Task: estimate the PBEsol (partly with r2SCAN force constants) + T-matrix and Boltzmann transport result for Pt at an interstitial site in w-aluminum nitride (charge state 0, defect concentration 1×10²⁰ cm⁻³, orientational average) (remark: the same calculation in r2SCAN missed its lab check).
Answer: reduction in lattice thermal conductivity at 300 K 78 % and added lattice thermal resistivity Δ(1/κ_L) at 300 K 11 m K/kW

Task: estimate the PBEsol (partly with r2SCAN force constants) + T-matrix and Boltzmann transport result for a Re atom occupying a Si lattice site in 4H-silicon carbide [P63mc] (4H, Si(h) site, charge state +1, 2 unpaired electrons, free-carrier scattering neglected, defect concentration 1×10²⁰ cm⁻³, directionally averaged) (remark: the same calculation in r2SCAN missed its lab check on dopants that give free carriers; the defect's scattering is probably a little low; leaves out scattering by the defect's spin or reorientation; from a small supercell, whose images affect the defect strongly).
Answer: reduction in lattice thermal conductivity at 300 K 70 % and added lattice thermal resistivity Δ(1/κ_L) at 300 K 5.6 m K/kW

Q: What does HSE06 (partly with r2SCAN force constants) + T-matrix and Boltzmann transport give for Mg on C's site in C [Fd-3m] (neutral, 2 unpaired electrons, 1e20 defects/cm³) (remark: the same calculation in r2SCAN missed its lab check; leaves out scattering by the defect's spin or reorientation; rough, as its spin state depends on the k-points; rough, as a distortion around the defect is nearly unstable)?
A: The reduction in lattice thermal conductivity at 300 K is 88 % and the added lattice thermal resistivity Δ(1/κ_L) at 300 K is 2.8 m K/kW.

Q: What does PBEsol (partly with r2SCAN force constants) + T-matrix and Boltzmann transport give for a Na atom occupying an In lattice site in indium gallium zinc oxide [R3m] (ordered model, q = 0, defect density 1e20 cm⁻³, orientational average) (remark: the same calculation in r2SCAN missed its lab check; the real, disordered material conducts heat much less well; probably a little high, from the phonon mesh)?
A: The reduction in lattice thermal conductivity at 300 K is 34 % and the added lattice thermal resistivity Δ(1/κ_L) at 300 K is 22 m K/kW.

Task: estimate the HSE06 (partly with r2SCAN force constants) + T-matrix and Boltzmann transport result for a Pb atom occupying a Mg lattice site in rock-salt magnesia (charge +2, defect conc. 1E20 cm-3, w/o free-carrier scattering) (remark: the same calculation in r2SCAN missed its lab check on dopants that give free carriers; the defect's scattering is probably a little low).
Answer: reduction in lattice thermal conductivity at 300 K 37 % and added lattice thermal resistivity Δ(1/κ_L) at 300 K 11 m K/kW

Task: estimate the PBEsol (partly with r2SCAN force constants) + T-matrix and Boltzmann transport result for a Ta atom occupying an Al lattice site in zinc-blende aluminium phosphide (charge +2, defect conc. 1E20 cm-3, w/o free-carrier scattering) (remark: the same calculation in r2SCAN missed its lab check on dopants that give free carriers; the defect's scattering is probably a little low; from a small supercell, whose images affect the defect strongly).
Answer: reduction in lattice thermal conductivity at 300 K 67 % and added lattice thermal resistivity Δ(1/κ_L) at 300 K 25 m K/kW

Task: estimate the HSE06 (partly with r2SCAN force constants) + T-matrix and Boltzmann transport result for the Se vacancy in sphalerite zinc(II) selenide (charge +2, defect conc. 1E20 cm-3, w/o free-carrier scattering) (remark: the same calculation in r2SCAN missed its lab check on dopants that give free carriers; the defect's scattering is probably a little low; a lower structure may have been missed; this charge state may not be the stable one).
Answer: reduction in lattice thermal conductivity at 300 K 49 % and added lattice thermal resistivity Δ(1/κ_L) at 300 K 54 m K/kW

Task: estimate the HSE06 (partly with r2SCAN force constants) + T-matrix and Boltzmann transport result for an As atom occupying a Zn lattice site in zinc telluride [F-43m] (charge +1, defect conc. 1E20 cm-3, w/o free-carrier scattering) (remark: the same calculation in r2SCAN missed its lab check on dopants that give free carriers; the defect's scattering is probably a little low; from a small supercell, whose images affect the defect strongly).
Answer: reduction in lattice thermal conductivity at 300 K 54 % and added lattice thermal resistivity Δ(1/κ_L) at 300 K 66 m K/kW

Task: estimate the HSE06 (partly with r2SCAN force constants) + T-matrix and Boltzmann transport result for a La atom occupying a B lattice site in boron nitride [F-43m] (charge +2, defect conc. 1E20 cm-3, w/o free-carrier scattering) (remark: the same calculation in r2SCAN missed its lab check on dopants that give free carriers; the defect's scattering is probably a little low; from a small supercell, whose images affect the defect strongly).
Answer: reduction in lattice thermal conductivity at 300 K 71 % and added lattice thermal resistivity Δ(1/κ_L) at 300 K 2.7 m K/kW

Q: What does r2SCAN + T-matrix and Boltzmann transport give for interstitial O in wurtzite InN [P63mc] (charge +1, 1 unpaired electron, no free-carrier scattering, 1e20 defects/cm³, averaged over directions) (remark: this method missed its lab check on dopants that give free carriers; the defect's scattering is probably a little low; leaves out scattering by the defect's spin or reorientation; rough, as an atom is too loosely held to be harmonic)?
A: The reduction in lattice thermal conductivity at 300 K is 53 % and the added lattice thermal resistivity Δ(1/κ_L) at 300 K is 9.6 m K/kW.

Task: estimate the PBEsol (partly with r2SCAN force constants) + T-matrix and Boltzmann transport result for Mo on In's site in bixbyite In2O3 [Ia-3] (C2-symmetric In site, charge +2, 1 unpaired electron, no free-carrier scattering, 1e20 defects/cm³) (remark: the same calculation in r2SCAN missed its lab check on dopants that give free carriers; the defect's scattering is probably a little low; leaves out scattering by the defect's spin or reorientation; the force constants are rough; sensitive to a small gap between the defect's levels).
Answer: reduction in lattice thermal conductivity at 300 K 12 % and added lattice thermal resistivity Δ(1/κ_L) at 300 K 11 m K/kW

Q: What does PBEsol (partly with r2SCAN force constants) + T-matrix and Boltzmann transport give for a Br atom occupying an O lattice site in monoclinic gallium(III) oxide (threefold-coordinated O site with two octahedral Ga neighbors, charge state +1, free-carrier scattering neglected, defect concentration 1×10²⁰ cm⁻³, directionally averaged) (remark: the same calculation in r2SCAN missed its lab check on dopants that give free carriers; the defect's scattering is probably a little low; probably a little high, from the phonon mesh)?
A: The reduction in lattice thermal conductivity at 300 K is 19 % and the added lattice thermal resistivity Δ(1/κ_L) at 300 K is 13 m K/kW.